r2SCAN run on Al₅InTe₃Se₃, 2D sheet (remark: doubtful) finished: ionization energy = 5.9 eV
PET-OMat-S (machine-learned potential) run on NbSn₂ (010) in Fddd, 9.8 Å thick film finished: surface energy γ = 1.1 J/m^2